{"compound": "SiO2(101)-supported Sn_3 (α-cristobalite phase, 2.4 –OSiMe3 and 2.4 –OH per nm² of surface)", "system": "most stable 3D or vertical isomer", "method": "r2SCAN+rVV10", "remark": "may include a change of the surface itself; an atom lies within the surface", "r_min(Sn-Sn) within the cluster [Å]": 2.76, "shortest adsorbate–H(surface) distance [Å]": 3.05, "net Bader charge of the cluster [e]": 0.13, "μ_spin(cluster), Hirshfeld [μ_B]": 0.0, "E_adh (vs. isolated cluster at its as-adsorbed geometry, positive if bound) [eV]": 0.42}
{"compound": "Sn6 cluster on Rh(111)", "system": "most stable isomer lying flat on the surface", "method": "PBEsol", "r_min(Sn-Sn) within the cluster [Å]": 3.07, "shortest adsorbate–Rh(surface) distance [Å]": 2.56, "net Bader charge of the cluster [e]": 2.50, "μ_spin(cluster), Hirshfeld [μ_B]": 0.0, "E_adh (vs. isolated cluster at its as-adsorbed geometry, positive if bound) [eV]": 18.54}